Computed values

formula & space group & case & method & remark & result \\
\hline
WCl6 adsorbed on bare monoclinic ZrO2(-111) & - & coverage 0.75 per nm², reacted: split into WCl5 (on O and Zr) and Cl (on Zr), 1 W-Cl bond opened & RPBE-D3//r²SCAN+rVV10 & not checked against measurements; other products may be lower & reactive chemisorption energy, gas-phase reference (negative = exothermic) -2.77 eV \\
gas-phase dissociative ionization e⁻ + Nb(NtBu)Cl3 → NbCl3 + NtBu⁺ (rearranged) + 2 e⁻ & - & - & r²SCAN-D4//ωB97X-D3(BJ) & not checked against measurements; the double hybrid and the other functionals disagree & 0 K thermochemical limit for the reaction 11.47 eV \\
amorphous WO3 with 4.1 OH per nm² (a model of tungsten's native oxide) & - & reaction O-H* + Ru(EtCp)2 → O-Ru(EtCp)* + EtCpH (Ru(EtCp)2 = bis(ethylcyclopentadienyl)ruthenium) at a full inhibitor layer of (dimethylamino)trimethylsilane (bound by SiMe3(NMe2) + H* → SiC3H9* + C2H7N; 2.7 per nm²), less one molecule per cell,, 1.46 nm² cell & rev-vdW-DF2//r²SCAN+rVV10 & not checked against measurements; one patch of a glass that a learned potential made & reaction energy from the separated reactants to the adsorbed products 1.93 eV; reaction energy from the separated reactants to the separated products 1.82 eV \\
underdense amorphous InGaZnO4 of density 5.24 g/cm³ & - & In atom (bonded to 5 O; 3.88 Å from the defect) at interstitial H (charge +1; as a hydroxyl; nearest metals Zn at 2.4 Å, Zn at 2.5 Å, In at 2.7 Å, Ga at 3.5 Å and In at 3.6 Å) & r²SCAN & not checked against measurements; a learned potential made the glass; without the cell's charged background, about 0.2 eV higher per unit of positive charge; with the core hole its sign may differ & initial-state In 1s core-level binding energy shift relative to the In average in the defect-free film 0.01 eV; change in the atom's initial-state In 1s binding energy on introducing the defect 0.04 eV \\
amorphous indium gallium zinc oxide with an atomic ratio of In:Ga:Zn = 1:3:2 & - & Zn atom (bonded to 4 O; 3.71 Å from the defect) at an O vacancy holding two H (charge 0; as two H on metals; the missing O was bonded to 1 In, 1 Ga and 2 Zn; nearest metals Zn at 1.7 Å, Ga at 1.9 Å, Zn at 2.3 Å, In at 2.4 Å and Zn at 3.5 Å) & r²SCAN & such values missed their lab check; a learned potential made the glass & ⁶⁷Zn quadrupole coupling constant (C_Q) 31.1 MHz; quadrupole asymmetry parameter η 0.32 \\
hydrogenated amorphous silicon nitride (SiN:H) with 20% H (modelled as Si44N62H26) & - & reaction Si-H + CH3OH → Si-OCH3 + H2 of one molecule with one Si-H bond, at one 1.47 Å bond picked as typical, with the attacked Si bonded to H at 1.47, N at 1.70, N at 1.73 and N at 1.78 Å, and the leaving H to 1 Si & rev-vdW-DF2 on r²SCAN+rVV10 geometries & not checked against measurements; the glass is a bond-switching model & energy of the pre-reaction complex relative to the gas-phase molecule and the bare glass 0.56 eV \\
m-hafnium dioxide & - & Ni interstitial defect, charge +2, atom: O with 1 Ni at 1.85 Å and 3 Hf at 2.14 to 2.20 Å, 1.9 Å from the defect & r²SCAN & - & O Bader charge q (ground state) -1.23 e; defect-induced change in the Bader charge on oxygen 0.07 e \\
hydroxylated α-Al2O3(0001), with 15.3 bridging OH per nm² & - & reaction O-H* + TaCl5 → O-TaCl4* + HCl (first ligand exchange), 1.37 nm² cell & ωB97M-V//r²SCAN+rVV10 & r2SCAN+rVV10 missed its lab check on barriers; a lower path may exist & transition-state energy relative to an intermediate 0.92 eV; TS energy vs. separated reactants -0.78 eV; reverse activation energy from an intermediate 0.73 eV; overall energy barrier including desorption (largest rise from any state to a later one) 0.92 eV \\
amorphous In2O3 & - & In atom (bonded to 6 O; 2.85 Å from the defect) at interstitial H (charge -1; as a hydroxyl; nearest metals In at 2.3 Å, In at 2.6 Å, In at 2.7 Å, In at 2.8 Å and In at 3.0 Å) & LAK on r²SCAN geometries & such values missed their lab check, which had only other elements; a learned potential made the glass; it may ionize in a larger cell; metals trap two of the electrons, and in HSE06 such forms are almost never as stable as charge +1; includes a lasting rearrangement of the glass & ¹¹⁵In NMR quadrupolar coupling parameter C_Q 320 MHz \\
polar orthorhombic (Pca21) ZrO2 with Lu on 3.12% of the cation sites and Ta on 3.12% of the cation sites & - & stress-free, one quasi-random Zr30LuTaO64 cell, uniform polarization reversal through the tetragonal structure & HSE06 on r²SCAN+rVV10 geometries & - & theoretical VBM–CBM gap (at the transition state) 5.5 eV \\
the gas-phase dissociative electron attachment e⁻ + SbCl2(SMe) → SbCl2⁻ + SMe & - & - & PBE0-D3(BJ)//ωB97X-D3(BJ) & not checked against measurements; a ground state's spin is unsure & 0 K thermochemical limit for the reaction 0.72 eV \\
Au & Fm-3m & free-standing 0.47 nm diameter [100] nanowire, 4 atoms per repeat, 300 K, current along the wire & PBEsol + non-self-consistent spin-orbit coupling on rescaled r²SCAN geometries & not checked against measurements & G_ball 3.00 G₀; ballistic Landauer conductance per cross-sectional area G/A 1.39 ×10¹⁵ S/m²; conductance per unit cross section relative to bulk in the ballistic limit 1.58; relative conductivity σ/σ_bulk (constant-τ approximation, same τ for both) 1.01 \\
4H-SiC & P63mc & vanadium (V, which isn't a vacancy) on Si's site, on the quasi-cubic site of Si, net spin 1 μB at charge 0 and 2 μB at charge -1 & DD-r²SCAN + one-dimensional multiphonon theory with HSE06 coupling & other routes probably dominate; such values missed their lab check badly, and real capture can be far faster & direct non-radiative multiphonon capture cross-section for electrons at room temperature, defect initially in charge state 0 1.8e-21 cm²; hole capture cross section by direct multiphonon emission at room temperature for the defect in charge state -1 3.3e-23 cm² \\
Cu2O(100) with a bridging OH density of 5.6 nm⁻², as a model of the native oxide on Cu & - & reaction O-H* + Hf(NMe2)4 → O-Hf(NMe2)3* + HNMe2 (Hf(NMe2)4 = tetrakis(dimethylamido)hafnium) at a full inhibitor layer of bis(dimethylamino)dimethylsilane (bound by SiMe2(NMe2)2 + H* → SiC4H12N* + C2H7N; 1.4 per nm²), 1.43 nm² cell, gas at 10 Pa & transition-state theory on rev-vdW-DF2//r²SCAN+rVV10 & not checked against measurements; an unconfirmed saddle; with estimated vibrations & log10 of the net turnover frequency in s⁻¹ at 150 °C, neglecting competing reactions -5.5; log10 of the net turnover frequency in s⁻¹ at 250 °C, neglecting competing reactions -5.5; log10 of the net turnover frequency in s⁻¹ at 350 °C, neglecting competing reactions -5.4 \\
interstitial F in amorphous In-Zn oxide (In:Zn = 1:3) & - & Fermi level at the conduction band minimum, against ½F2 & r²SCAN & a learned potential made the glass; not checked against measurements & standard deviation of the site-dependent formation energy for the charge state q = -1 0.20 eV \\
F_O in amorphous In-Ga-Zn-O (In:Ga:Zn = 2:1:2) & - & at an O site originally bonded to Zn at 1.97 Å, In at 2.04 Å, In at 2.09 Å, Fermi level at the conduction band minimum, against ½F2 and ½O2 & r²SCAN & a learned potential made the glass; not checked against measurements; one site in one model; in a larger cell the conduction band may take its electrons & formation energy of the defect in the -1 charge state 1.62 eV \\
rhombohedral aluminum trifluoride & - & Zn interstitial defect & HSE & a lower state may be missing; the host's gap may be too narrow; this method missed its lab check & transition level ε(+2/+1) measured from the VBM 6.46 eV; transition level ε(+2/+1) measured down from the CBM 4.07 eV; transition level ε(+1/0) measured from the VBM 7.34 eV; transition level ε(+1/0) measured down from the CBM 3.20 eV \\
amorphous Ga2O3 containing an O_i defect & - & at a site where it rests at charge 0 as a peroxide ion, with O bonded to Ga at 1.95 Å, Ga at 2.01 Å, and O bonded to Ga at 2.02 Å, Ga at 2.13 Å & HSE06 (relaxed in HSE06) & a learned potential made the glass; not checked against measurements, and a related check on crystals missed; one site in one model & transition level ε(0/-1) measured down from the CBM 0.98 eV; transition level ε(-1/-2) measured down from the CBM 2.03 eV; transition level ε(0/-2) measured from the VBM 1.96 eV; transition level ε(0/-1) measured from the VBM 2.48 eV; transition level ε(-1/-2) measured from the VBM 1.43 eV \\
Mg-Ge co-doped wurtzite GaN with 12.5% Mg and 12.5% Ge on the cation sites & - & stress-free, one quasi-random Ga36Mg6Ge6N48 cell & r²SCAN+rVV10 & - & effective coordination number of Ga 3.9; mean bond distance of Ga to its bonded neighbours 1.942 Å; effective coordination number of Ge 3.9; mean bond distance of Ge to its bonded neighbours 1.880 Å; effective coordination number of Mg 4.0; mean bond distance of Mg to its bonded neighbours 2.036 Å \\
amorphous Ga-Zn oxide (Ga:Zn = 2:1) & - & O atom (bonded to 2 Ga and 1 Zn; to 2 Ga and 2 Zn without the defect; 3.82 Å from the defect) at interstitial H (charge -1; as H on metal; nearest metals Ga at 1.7 Å, Ga at 1.8 Å, Ga at 3.2 Å, Ga at 3.3 Å and Ga at 3.6 Å) & r²SCAN & not checked against measurements; a learned potential made the glass; usually not the lowest form at this charge; includes a lasting rearrangement of the glass; without the cell's charged background, about 0.2 eV higher per unit of positive charge; with the core hole its sign may differ & initial-state O 1s core-level binding energy shift relative to the O average in the defect-free film 0.26 eV; change in the atom's initial-state O 1s binding energy on introducing the defect 0.15 eV \\
CCCO* on Rh(211) & - & - & rev-vdW-DF2 & - & Bader charge on the adsorbate (net) -0.57 e; ΔΦ upon adsorption (1 adsorbate per 1.07 nm²) 0.41 eV; highest adsorbate normal-mode frequency (harmonic approximation) 1852 1/cm \\
O vacancy with added F near the interface of HfO2/SiO2 on Si0.75Ge0.25(001) strained to Si & - & 0.1 Å into the amorphous SiO2 from interface 1, the upper (001) face of Si0.75Ge0.25 against SiO2 & HSE & one site in one model; not checked against measurements & binding energy (positive if bound) relative to interstitial F 6.5 Å into the Si0.75Ge0.25 (Fermi level at the VBM of Si0.75Ge0.25) 1.41 eV; binding energy (positive if bound) relative to interstitial F 6.5 Å into the Si0.75Ge0.25 (Fermi level at mid-gap of Si0.75Ge0.25) 1.41 eV; binding energy (positive if bound) relative to interstitial F 6.5 Å into the Si0.75Ge0.25 (Fermi level at the CBM of Si0.75Ge0.25) 1.62 eV \\
zinc-blende gallium(III) arsenide & - & Ca-on-Ga substitution, charge -1, no free-carrier scattering, 1e20 defects/cm³ & PBEsol (partly with r²SCAN force constants) + T-matrix and Boltzmann transport & the same calculation in r2SCAN missed its lab check on dopants that give free carriers; the defect's scattering is probably a little low; from a small supercell, whose images affect the defect strongly & lattice thermal conductivity at room temperature with a boundary scattering length of 20 nm 4.72 W/mK; lattice thermal conductivity at room temperature with a boundary scattering length of 100 nm 8.38 W/mK; lattice thermal conductivity at room temperature with a boundary scattering length of 1000 nm 12.4 W/mK \\
a shorted capacitor of tetragonal (P4mm) PbTiO3 (001) between Pt(001) electrodes & - & 17 cation planes thick, ending in PbO, at -1% biaxial strain, fcc Pt strained to fit the film, abrupt single-domain model, planes counted from the interface that the polarization points away from & r²SCAN+rVV10 & not checked against measurements & out-of-plane polar cation–anion displacement in cation layer 13 0.51 Å; out-of-plane polar cation–anion displacement in cation layer 14 0.38 Å; out-of-plane polar cation–anion displacement in cation layer 15 0.53 Å; out-of-plane polar cation–anion displacement in cation layer 16 0.39 Å; out-of-plane polar cation–anion displacement in cation layer 17 0.55 Å \\